Calculated properties

| crystal | symmetry | system | functional | remark | result |
|---|---|---|---|---|---|
| LaO2TeY | I4mm, #107 | - | B3PW91 | - | volume 20.8 Å³ per atom |
| Hf6NZr2 | Fm-3m, #225 | (111) face, 10.3 Å film | DFT-r2SCAN | - | density of states within about 0.2 eV of the Fermi level 1.225 states/eV per atom |
| Al5CoCu2Ni2 | P4mm, #99 | (110) face, 4.1 Å film | PBEsol+DMFT | - | largest lasting moment of a d shell in the paramagnet 0.536 μB; largest instantaneous moment of a d shell 1.441 μB; mass enhancement of the quasiparticles 1.458 |
| Mo4Ti | R-3m, #166 | Sc replacing Ti, 1 in 7 | DFT-r2SCAN | - | substitution energy 0.92 eV |
| Mg2PdPt3Zr2 | Imm2, #44 | - | DFT-HSE06 | - | calculated band gap 0.00 eV |
| AlGaIn4Se4Te2 | Cm, #8 | - | MACE-MPA-0+D3(BJ) (machine-learned potential) | - | energy of formation -0.44 eV per atom |
| ordered Mg0.5Zn0.5In2O4 | R3m, #160 | Cd replacing In (4-fold site), 12.5% Cd | B3LYP | - | calculated gap between filled and empty levels 0.000 eV; net spin moment of the cell 1 μB; largest spin moment on one atom 0.174 μB |
| ordered Zr0.5Ti0.5NbN2 | P3m1, #156 | S replacing N (next to 3 Nb and 3 Ti), 1 in 16 | vdW-DF3-opt1 | - | density of states within about 0.4 eV of the Fermi level 0.331 states/eV per atom |
| ordered Ga0.25Al0.75P0.75As0.25 | P3m1, #156 | (11-20) face, 3.9 Å film | TM | doubtful: it includes the strain energy of another functional's geometry | surface energy 0.76 J/m² |
| Al6CuNiPt2 | Cm, #8 | (010) face, 4.1 Å film | GAM | doubtful: it includes the strain energy of another functional's geometry | surface energy 1.55 J/m² |
| Cl2I2In2RbTl | P2/m, #10 | - | DFT-r2SCAN | doubtful | hole mass (harmonic mean over directions) 0.409 m_e |
| F6KMnV | P312, #149 | (11-20) face, 8.2 Å film | DFT-PBEsol | - | electron affinity 4.26 eV |